Computed values

| compound | space group | system | theory | remark | ²⁷Al isotropic hyperfine coupling constant [MHz] | ²⁷Al anisotropic hyperfine constant b (A∥ = a + 2b) [MHz] |
|---|---|---|---|---|---|---|
| sapphire (Al<sub>2</sub>O<sub>3</sub>) | - | H-O pair (H<sub>i</sub>–O<sub>i</sub>), charge 0, spin 1/2, about C1 symmetry, nucleus: Al with 6 O at 1.84 to 2.06 Å, 1.89 Å from the atom with the most spin | r²SCAN on HSE06 geometries | this charge is never the stable one; the isotropic part lacks core polarization | -13.1 | 0.73 |
| wurtzite AlN | P63mc | vacancy of N next to interstitial H, charge -1, spin 1/2, about C1 symmetry, nucleus: Al with 4 N at 1.87 to 1.89 Å, 3.08 Å from the atom with the most spin | PBEsol on HSE06 geometries | the isotropic part lacks core polarization | 20.9 | 1.74 |